Simulation summary

gaseous WCl4(OiPr)2 (name: tetrachlorodiisopropoxotungsten) was studied in G0W0@ωB97X-D3(BJ)//ωB97X-D3(BJ) (remark: not checked against measurements), where its vertical ionization energy from occupied level 13 (counted from the HOMO, degenerate levels as one) equals 13.3 eV, its vertical ionization energy from occupied level 14 (counted from the HOMO, degenerate levels as one) equals 13.4 eV, its vertical ionization energy from occupied level 15 (counted from the HOMO, degenerate levels as one) equals 13.8 eV, its vertical ionization energy from occupied level 16 (counted from the HOMO, degenerate levels as one) equals 13.9 eV, its vertical ionization energy from occupied level 17 (counted from the HOMO, degenerate levels as one) equals 14.0 eV and its vertical ionization energy from occupied level 18 (counted from the HOMO, degenerate levels as one) equals 14.2 eV.

gaseous Mo(NMe2)4 (name: tetrakis(dimethylamido)molybdenum) was studied in G0W0@ωB97X-D3(BJ)//ωB97X-D3(BJ) (remark: not checked against measurements), where its vertical ionization energy from occupied level 13 (counted from the HOMO, degenerate levels as one) equals 15.2 eV, its vertical ionization energy from occupied level 14 (counted from the HOMO, degenerate levels as one) equals 15.7 eV, its vertical ionization energy from occupied level 15 (counted from the HOMO, degenerate levels as one) equals 19.5 eV, its vertical ionization energy from occupied level 16 (counted from the HOMO, degenerate levels as one) equals 22.4 eV and its vertical ionization energy from occupied level 17 (counted from the HOMO, degenerate levels as one) equals 26.7 eV.

Within G0W0@ωB97X-D3(BJ)//ωB97X-D3(BJ), gaseous GaCl(NMe2) (name: chloro(dimethylamido)gallium) (remark: not checked against measurements) is found to have a vertical ionization energy from occupied level 13 (counted from the HOMO, degenerate levels as one) of 16.5 eV, a vertical ionization energy from occupied level 14 (counted from the HOMO, degenerate levels as one) of 20.4 eV, a vertical ionization energy from occupied level 15 (counted from the HOMO, degenerate levels as one) of 23.1 eV, a vertical ionization energy from occupied level 16 (counted from the HOMO, degenerate levels as one) of 24.3 eV, a vertical ionization energy from occupied level 17 (counted from the HOMO, degenerate levels as one) of 24.5 eV and a vertical ionization energy from occupied level 18 (counted from the HOMO, degenerate levels as one) of 26.6 eV.

Within G0W0@ωB97X-D3(BJ)//ωB97X-D3(BJ), gaseous Cr(CO)3 (name: tricarbonylchromium) (remark: not checked against measurements; a ground state's spin is unsure) is found to have a vertical ionization energy from occupied level 13 (counted from the HOMO, degenerate levels as one) of 19.1 eV, a vertical ionization energy from occupied level 14 (counted from the HOMO, degenerate levels as one) of 34.2 eV and a vertical ionization energy from occupied level 15 (counted from the HOMO, degenerate levels as one) of 34.9 eV.

Within G0W0@ωB97X-D3(BJ)//ωB97X-D3(BJ), gaseous Rh(iPr-amd)(C2H4) (name: (N,N'-diisopropylacetamidinato)(ethylene)rhodium) (remark: not checked against measurements) is found to have a vertical ionization energy from occupied level 13 (counted from the HOMO, degenerate levels as one) of 13.6 eV, a vertical ionization energy from occupied level 14 (counted from the HOMO, degenerate levels as one) of 13.6 eV, a vertical ionization energy from occupied level 15 (counted from the HOMO, degenerate levels as one) of 14.2 eV, a vertical ionization energy from occupied level 16 (counted from the HOMO, degenerate levels as one) of 14.2 eV, a vertical ionization energy from occupied level 17 (counted from the HOMO, degenerate levels as one) of 14.6 eV and a vertical ionization energy from occupied level 18 (counted from the HOMO, degenerate levels as one) of 15.1 eV.

gaseous C5Me5H (name: pentamethylcyclopentadiene) was studied in G0W0@ωB97X-D3(BJ)//ωB97X-D3(BJ), where its vertical ionization energy from occupied level 13 (counted from the HOMO, degenerate levels as one) equals 15.6 eV, its vertical ionization energy from occupied level 14 (counted from the HOMO, degenerate levels as one) equals 16.5 eV, its vertical ionization energy from occupied level 15 (counted from the HOMO, degenerate levels as one) equals 17.1 eV, its vertical ionization energy from occupied level 16 (counted from the HOMO, degenerate levels as one) equals 19.8 eV and its vertical ionization energy from occupied level 17 (counted from the HOMO, degenerate levels as one) equals 20.0 eV.

gaseous RhOF (name: fluorooxorhodium) was studied in G0W0@ωB97X-D3(BJ)//ωB97X-D3(BJ) (remark: not checked against measurements), where its vertical ionization energy from occupied level 13 (counted from the HOMO, degenerate levels as one) equals 30.2 eV and its vertical ionization energy from occupied level 14 (counted from the HOMO, degenerate levels as one) equals 34.3 eV.

Within G0W0@ωB97X-D3(BJ)//ωB97X-D3(BJ), gaseous InH2(NMe3) (name: dihydrido(trimethylamine)indium) (remark: not checked against measurements) is found to have a vertical ionization energy from occupied level 13 (counted from the HOMO, degenerate levels as one) of 23.2 eV, a vertical ionization energy from occupied level 14 (counted from the HOMO, degenerate levels as one) of 23.8 eV and a vertical ionization energy from occupied level 15 (counted from the HOMO, degenerate levels as one) of 29.6 eV.

Within G0W0@ωB97X-D3(BJ)//ωB97X-D3(BJ), gaseous SbOBr2 (name: dibromooxoantimony) (remark: not checked against measurements) is found to have a vertical ionization energy from occupied level 13 (counted from the HOMO, degenerate levels as one) of 13.8 eV, a vertical ionization energy from occupied level 14 (counted from the HOMO, degenerate levels as one) of 14.7 eV, a vertical ionization energy from occupied level 15 (counted from the HOMO, degenerate levels as one) of 18.0 eV, a vertical ionization energy from occupied level 16 (counted from the HOMO, degenerate levels as one) of 24.2 eV, a vertical ionization energy from occupied level 17 (counted from the HOMO, degenerate levels as one) of 24.7 eV and a vertical ionization energy from occupied level 18 (counted from the HOMO, degenerate levels as one) of 24.8 eV.

Within G0W0@ωB97X-D3(BJ)//ωB97X-D3(BJ), gaseous Mn(SiH3)(CO)4 (name: tetracarbonyl(silyl)manganese) (remark: not checked against measurements) is found to have a vertical ionization energy from occupied level 13 (counted from the HOMO, degenerate levels as one) of 19.8 eV and a vertical ionization energy from occupied level 14 (counted from the HOMO, degenerate levels as one) of 35.0 eV.

Within G0W0@ωB97X-D3(BJ)//ωB97X-D3(BJ), gaseous ZrF4(py) (name: tetrafluoro(pyridine)zirconium) (remark: not checked against measurements) is found to have a vertical ionization energy from occupied level 13 (counted from the HOMO, degenerate levels as one) of 16.0 eV, a vertical ionization energy from occupied level 14 (counted from the HOMO, degenerate levels as one) of 17.1 eV, a vertical ionization energy from occupied level 15 (counted from the HOMO, degenerate levels as one) of 17.3 eV, a vertical ionization energy from occupied level 16 (counted from the HOMO, degenerate levels as one) of 18.9 eV, a vertical ionization energy from occupied level 17 (counted from the HOMO, degenerate levels as one) of 21.6 eV and a vertical ionization energy from occupied level 18 (counted from the HOMO, degenerate levels as one) of 25.3 eV.

gaseous SiCl2Br (name: bromodichlorosilyl radical) was studied in G0W0@ωB97X-D3(BJ)//ωB97X-D3(BJ) (remark: not checked against measurements), where its vertical ionization energy from occupied level 13 (counted from the HOMO, degenerate levels as one) equals 25.6 eV and its vertical ionization energy from occupied level 14 (counted from the HOMO, degenerate levels as one) equals 26.4 eV.

Within G0W0@ωB97X-D3(BJ)//ωB97X-D3(BJ), gaseous Pt(CO)2(NH3) (name: amminedicarbonylplatinum) (remark: not checked against measurements) is found to have a vertical ionization energy from occupied level 13 (counted from the HOMO, degenerate levels as one) of 34.1 eV.

Within G0W0@ωB97X-D3(BJ)//ωB97X-D3(BJ), gaseous AlMe(OEt) (name: ethoxo(methyl)aluminium) (remark: not checked against measurements) is found to have a vertical ionization energy from occupied level 13 (counted from the HOMO, degenerate levels as one) of 22.0 eV, a vertical ionization energy from occupied level 14 (counted from the HOMO, degenerate levels as one) of 23.9 eV and a vertical ionization energy from occupied level 15 (counted from the HOMO, degenerate levels as one) of 30.2 eV.

gaseous MoCp(allyl)(CO)2 (name: (allyl)dicarbonyl(cyclopentadienyl)molybdenum) was studied in G0W0@ωB97X-D3(BJ)//ωB97X-D3(BJ) (remark: not checked against measurements), where its vertical ionization energy from occupied level 13 (counted from the HOMO, degenerate levels as one) equals 15.0 eV, its vertical ionization energy from occupied level 14 (counted from the HOMO, degenerate levels as one) equals 15.0 eV, its vertical ionization energy from occupied level 15 (counted from the HOMO, degenerate levels as one) equals 16.2 eV, its vertical ionization energy from occupied level 16 (counted from the HOMO, degenerate levels as one) equals 17.6 eV, its vertical ionization energy from occupied level 17 (counted from the HOMO, degenerate levels as one) equals 17.9 eV and its vertical ionization energy from occupied level 18 (counted from the HOMO, degenerate levels as one) equals 18.5 eV.

Within G0W0@ωB97X-D3(BJ)//ωB97X-D3(BJ), gaseous Nb(OEt)5 (name: pentaethoxoniobium) (remark: not checked against measurements) is found to have a vertical ionization energy from occupied level 13 (counted from the HOMO, degenerate levels as one) of 15.2 eV, a vertical ionization energy from occupied level 14 (counted from the HOMO, degenerate levels as one) of 15.5 eV, a vertical ionization energy from occupied level 15 (counted from the HOMO, degenerate levels as one) of 15.8 eV, a vertical ionization energy from occupied level 16 (counted from the HOMO, degenerate levels as one) of 16.0 eV, a vertical ionization energy from occupied level 17 (counted from the HOMO, degenerate levels as one) of 16.2 eV and a vertical ionization energy from occupied level 18 (counted from the HOMO, degenerate levels as one) of 16.3 eV.

Within G0W0@ωB97X-D3(BJ)//ωB97X-D3(BJ), gaseous Fe(C6H6) (name: (benzene)iron) (remark: not checked against measurements; spin-contaminated) is found to have a vertical ionization energy from occupied level 13 (counted from the HOMO, degenerate levels as one) of 17.3 eV, a vertical ionization energy from occupied level 14 (counted from the HOMO, degenerate levels as one) of 19.4 eV, a vertical ionization energy from occupied level 15 (counted from the HOMO, degenerate levels as one) of 23.4 eV and a vertical ionization energy from occupied level 16 (counted from the HOMO, degenerate levels as one) of 26.3 eV.

Within G0W0@ωB97X-D3(BJ)//ωB97X-D3(BJ), gaseous cyclopentanone is found to have a vertical ionization energy from occupied level 13 (counted from the HOMO, degenerate levels as one) of 19.8 eV.

gaseous Si(NMe2)2(OH) (name: bis(dimethylamido)(hydroxo)silicon) was studied in G0W0@ωB97X-D3(BJ)//ωB97X-D3(BJ) (remark: not checked against measurements), where its vertical ionization energy from occupied level 13 (counted from the HOMO, degenerate levels as one) equals 15.4 eV, its vertical ionization energy from occupied level 14 (counted from the HOMO, degenerate levels as one) equals 15.6 eV, its vertical ionization energy from occupied level 15 (counted from the HOMO, degenerate levels as one) equals 16.0 eV, its vertical ionization energy from occupied level 16 (counted from the HOMO, degenerate levels as one) equals 16.5 eV, its vertical ionization energy from occupied level 17 (counted from the HOMO, degenerate levels as one) equals 18.0 eV and its vertical ionization energy from occupied level 18 (counted from the HOMO, degenerate levels as one) equals 20.2 eV.

gaseous Ir(C2H4) (name: (ethylene)iridium) was studied in G0W0@ωB97X-D3(BJ)//ωB97X-D3(BJ) (remark: not checked against measurements), where its vertical ionization energy from occupied level 13 (counted from the HOMO, degenerate levels as one) equals 19.6 eV and its vertical ionization energy from occupied level 14 (counted from the HOMO, degenerate levels as one) equals 24.2 eV.

gaseous ZrCl3(OAc) (name: (acetato)trichlorozirconium) was studied in G0W0@ωB97X-D3(BJ)//ωB97X-D3(BJ) (remark: not checked against measurements), where its vertical ionization energy from occupied level 13 (counted from the HOMO, degenerate levels as one) equals 17.4 eV, its vertical ionization energy from occupied level 14 (counted from the HOMO, degenerate levels as one) equals 17.7 eV, its vertical ionization energy from occupied level 15 (counted from the HOMO, degenerate levels as one) equals 19.5 eV, its vertical ionization energy from occupied level 16 (counted from the HOMO, degenerate levels as one) equals 24.3 eV, its vertical ionization energy from occupied level 17 (counted from the HOMO, degenerate levels as one) equals 24.5 eV and its vertical ionization energy from occupied level 18 (counted from the HOMO, degenerate levels as one) equals 25.2 eV.

gaseous MnO(OH) (name: hydroxooxomanganese) was studied in G0W0@ωB97X-D3(BJ)//ωB97X-D3(BJ) (remark: not checked against measurements; spin-contaminated), where its vertical ionization energy from occupied level 13 (counted from the HOMO, degenerate levels as one) equals 17.0 eV, its vertical ionization energy from occupied level 14 (counted from the HOMO, degenerate levels as one) equals 27.3 eV, its vertical ionization energy from occupied level 15 (counted from the HOMO, degenerate levels as one) equals 29.0 eV and its vertical ionization energy from occupied level 16 (counted from the HOMO, degenerate levels as one) equals 30.0 eV.

gaseous MoO2Cl(NEtMe) (name: chloro(ethylmethylamido)dioxomolybdenum) was studied in G0W0@ωB97X-D3(BJ)//ωB97X-D3(BJ) (remark: not checked against measurements), where its vertical ionization energy from occupied level 13 (counted from the HOMO, degenerate levels as one) equals 14.8 eV, its vertical ionization energy from occupied level 14 (counted from the HOMO, degenerate levels as one) equals 16.0 eV, its vertical ionization energy from occupied level 15 (counted from the HOMO, degenerate levels as one) equals 16.8 eV, its vertical ionization energy from occupied level 16 (counted from the HOMO, degenerate levels as one) equals 17.2 eV, its vertical ionization energy from occupied level 17 (counted from the HOMO, degenerate levels as one) equals 20.3 eV and its vertical ionization energy from occupied level 18 (counted from the HOMO, degenerate levels as one) equals 22.6 eV.

gaseous GeCl2(OH) (name: dichloro(hydroxo)germanium) was studied in G0W0@ωB97X-D3(BJ)//ωB97X-D3(BJ) (remark: not checked against measurements), where its vertical ionization energy from occupied level 13 (counted from the HOMO, degenerate levels as one) equals 16.2 eV, its vertical ionization energy from occupied level 14 (counted from the HOMO, degenerate levels as one) equals 16.6 eV, its vertical ionization energy from occupied level 15 (counted from the HOMO, degenerate levels as one) equals 18.9 eV, its vertical ionization energy from occupied level 16 (counted from the HOMO, degenerate levels as one) equals 25.2 eV, its vertical ionization energy from occupied level 17 (counted from the HOMO, degenerate levels as one) equals 25.8 eV and its vertical ionization energy from occupied level 18 (counted from the HOMO, degenerate levels as one) equals 31.6 eV.